Calculated properties

r2SCAN meta-GGA run on Ir3Ge [Fm-3m, cubic] finished: D(E) averaged from about 0.2 eV below to about 0.2 eV above EF = 1.304 states/eV per atom, average vF = 2.579 10⁵ m/s
AM05 run on Nb2VCr [P4/mmm, tetragonal], on the lattice of Nb2VMo finished: D(E) averaged from about 0.2 eV below to about 0.2 eV above EF = 1.502 states/eV per atom, average vF = 3.778 10⁵ m/s
TM run on RuPdCo [P3m1, trigonal] finished: D(E) averaged from about 0.2 eV below to about 0.2 eV above EF = 1.026 states/eV per atom, spin polarization around the Fermi energy = -32.73 %, highest spin magnetic moment among all atomic sites = 2.007 μ_B
DFT-LDA run on Co5Al [P-62m, hexagonal], -2% biaxial strain in the (0001) plane finished: D(E) averaged from about 0.2 eV below to about 0.2 eV above EF = 1.350 states/eV per atom, spin polarization around the Fermi energy = -57.41 %, highest spin magnetic moment among all atomic sites = 1.296 μ_B, E_strain = 14.42 meV atom⁻¹, mean biaxial stress (tension positive) = -11.03 GPa